crystal	case	functional	remark	oxygen-17 quadrupolar coupling C_Q [MHz]
low-density amorphous structure of InGaZnO4 at 4.75 grams per cubic centimetre	O atom (bonded to 2 In and 1 Zn; 3.09 Å from the defect) at an O vacancy holding one H (charge -1; as H on metal; the missing O was bonded to 2 In and 1 Ga; nearest metals Ga at 1.9 Å, In at 2.0 Å, In at 3.1 Å, Zn at 3.1 Å and In at 3.8 Å)	LAK on r2SCAN geometries	such values missed their lab check; a learned potential made the glass; it may ionize in a larger cell; metals trap two of the electrons, and in HSE06 such forms are almost never as stable as charge +1	-3.96